crystal & space group & system & functional & remark & result \\
\hline
amorphous In2O3 & - & In atom (neighbours O at 2.04, 2.14, 2.18, 2.21 and 2.45 Å; H at 1.87 Å; nearest metal In at 3.27 Å; 1.87 Å from the defect) at an O vacancy holding one H (charge -1; as H on metal; the missing O was bonded to 3 In; nearest metals In at 1.7 Å, In at 1.9 Å, In at 2.2 Å, In at 3.3 Å and In at 3.7 Å) & LAK on r2SCAN geometries & such values missed their lab check, which had only other elements; a learned potential made the glass; the structure isn't a minimum in HSE06; it may ionize in a larger cell; metals trap two of the electrons, and in HSE06 such forms are almost never as stable as charge +1 & ¹¹⁵In C_Q 299 MHz; quadrupolar asymmetry parameter η$_{Q}$ 0.75 \\
wurtzite GaN & P63mc & In on Ga's site next to Mn on Ga's site, charge -1, spin 5/2, about Cs symmetry, nucleus: Mn with 4 N at 2.06 to 2.07 Å, part of the defect and with the most spin & DD-PBE0 on HSE06 geometries & transition-metal guests' couplings missed their lab check; the orbital term is left out, and may be large & ⁵⁵Mn isotropic hyperfine coupling constant -103 MHz; ⁵⁵Mn anisotropic hyperfine coupling b (A∥ = a + 2b) 0.23 MHz \\
CoSi$_{2}$ & Fm-3m, no. 225 & cleavage fracture along a (111) sheet of B_i defects, fluorite (C1) structure, 2.05 B atoms/nm², i.e. 1 per 4 primitive cells of the cleavage plane, no net charge in the cell, fracture between atomic planes separated by 1.53 Å, both surfaces terminated by Si & r2SCAN+rVV10 on r2SCAN geometries & not checked against measurements; may depend on the slab's thickness & relaxed ΔW$_{sep}$ per B atom (bulk-to-surface E$_{seg}$, negative if embrittling) -1.45 eV; relative change in relaxed work of separation with respect to the pure crystal -12.4 %; relaxed cleavage energy (sum over both faces) 3.37 J m⁻² \\
amorphous In-Ga-Zn-O (In:Ga:Zn = 1:4:1) & - & O atom (bonded to 1 In and 2 Ga at 1.85 to 2.27 Å), no defects, quench #3 & DFT-r2SCAN & such values missed their lab check; a learned potential made the glass; the sign means little, as η is near 1 & ¹⁷O quadrupole coupling constant (C_Q) -6.20 MHz; quadrupolar asymmetry parameter η$_{Q}$ 0.91 \\
cubic Y$_{2}$O$_{3}$ & Ia-3, no. 206 & Ca-for-Y substitution neighboring a Ca-for-Y substitution, charge -1, spin 1/2, on the Y site with 6 O at a mean 2.28 Å and the Y site with 6 O at a mean 2.28 Å, about C1 symmetry, nucleus: Ca with 6 O at 2.24 to 2.63 Å, part of the defect, 2.63 Å from the atom with the most spin & PBEsol on HSE06 geometries & this charge is never the stable one; the isotropic part lacks core polarization & ⁴³Ca Fermi-contact hyperfine constant 3.68 MHz; anisotropic ⁴³Ca hyperfine constant b (A∥ = a + 2b) -0.56 MHz \\
N vacancy with added H and F near the interface of Al2O3 on GaN(0001) & - & in the GaN, 1.5 Å away from interface 1 with Al$_{2}$O$_{3}$, gallium face (0001) & DFT-HSE06 & one site in one model & total spin magnetic moment (q = -3) 0.00 Bohr magnetons \\
the gas-phase oxygen transfer CuI + N2O → CuOI + N2 & - & - & PBE0-D3(BJ)//ωB97X-D3(BJ) & the same calculation in ωB97M-V missed its lab check on transition metals' reaction enthalpies & reaction enthalpy ΔH$_{r}$ (298 K) 7.9 kJ mol⁻¹ \\
hexagonal La$_{2}$O$_{3}$ & P-3m1, no. 164 & O monovacancy neighboring an Al-for-La substitution, charge -1, spin 1/2, on the O site with 4 La at a mean 2.39 Å, about Cs symmetry, nucleus: O with 4 La at 2.33 to 2.43 Å, 2.43 Å from the atom with the most spin, mean of 2 alike & r2SCAN on HSE06 geometries & - & quadrupolar coupling constant χ of oxygen-17 0.95 MHz; atomic spin population (Voronoi partitioning) 0.073 electrons \\
reaction Co(iPr-amd)2(g) + SiH3CH3(g) → CoSi(s) + 4 CH3CCH(g) + 2 CH3CN(g) + 1/2 C2H4(g) + 8 H2(g) + N2(g) & - & iPr-amd: N,N'-diisopropylacetamidinate & RPBE//rev-vdW-DF2 & this method missed its lab check, putting depositions too far uphill & reaction energy (electronic) 9.80 eV; reaction free energy at 200 °C with each gas at 1 bar -1.69 eV; reaction free energy at 300 °C with each gas at 1 bar -3.66 eV; reaction free energy at 400 °C with each gas at 1 bar -5.63 eV \\
reaction Ir(EtCp)(CO)2* + O* → Ir(EtCp)(CO)* + CO2* on Ir(111) precovered with 7.4 O per nm² & - & supercell area of 1.61 nm² & rev-vdW-DF2 & this method missed its lab check on clean surfaces' barriers; the clean surface's cell may differ in width; the clean surface's value is doubtful; it binds differently on the clean surface & coverage-induced shift of the transition-state energy from its clean-surface value, both relative to the gas phase 3.46 eV \\
Co & Fm-3m, no. 225 & C_i-O_i defect pair, 108-site supercell, pair separation 3.70 Å, 1 common host neighbor, C coordinated by 6 Co and O by 6 Co & RPBE on rescaled r2SCAN geometries & not checked against measurements & binding energy (positive for attraction) -0.054 eV \\
fluorine incorporated in place of oxygen in an amorphous In-Zn-O network (In-to-Zn ratio of 1 to 2) & - & O site, d(O–Zn) = 2.02, 2.04 Å and d(O–In) = 2.09, 2.16 Å in the pristine structure & DFT-r2SCAN & a learned potential made the glass; not checked against measurements; one site in one model & Fermi level, counted upwards from the conduction band minimum, at which the ion takes two electrons and parts into a neutral O vacancy and a distant ion (charge +1) 0.90 eV \\